First-principles data

compound & system & theory & remark & result \\
\hline
monoclinic (P21/c) ZrO2 with Al on 3.12% of the cation sites and F on 1.56% of the anion sites & stress-free, one quasi-random Zr31AlO63F cell & r2SCAN+rVV10 & not checked against measurements & mean optical permittivity 4.80 \\
amorphous TiSi2O6 & reaction Ti-O + H2O → Ti-OH + H-O of one molecule with one Ti-O bond, at one 1.75 Å bond picked for a low transition state, with the attacked Ti bonded to 4 O, and the leaving O to 2 Ti at an angle of 99° to the bond & transition-state theory on r2SCAN+rVV10 & not checked against measurements; a learned potential made the glass; other bonds change too; may be several orders of magnitude too high; the search is unsure in glasses with a metal; the attacked bond doesn't fully break; no tunnelling or back reaction & log10 of the rate constant in s⁻¹ (once the molecule is beside the bond, 25 °C) -1.8 \\